First-principles data

Crystal, Symmetry, System, Method, Remark, Result
Nb3Mo3AgAl intermetallic, #25, +2.4% uniaxial strain along [010], PBEsol, -, mean atomic volume 16.3 Å³ per atom
Na3VO4 (trisodium orthovanadate), #121, +0.8% biaxial strain in the (001) plane, PBE, -, strain energy Es 0.303 meV/atom; half-trace of the in-plane stress tensor (compression negative) 0.403 GPa
Li2CdSiTe4, #82, -, PET-OMAD-S (machine-learned potential), -, bulk modulus 27 GPa
YGaPb, P-62m, -, WC, doubtful, DOS within ~0.2 eV of EF 0.523 states/eV per atom